{"formula": "AlCNb2 MAX phase", "sg": "#194", "case": "neutral C self-interstitial, relative to the pure elements, supercell of 32 atoms", "xc": "r2SCAN meta-GGA", "formation energy E_f [eV]": 0.86}
{"formula": "ordered GeS0.5Se1.5", "sg": "#5", "case": "As replacing Se (site 1 of 2), 4.17% As-doped", "xc": "GGA-PBE", "net μ_spin per cell [μB]": 1, "maximum local spin moment [μB]": 0.330}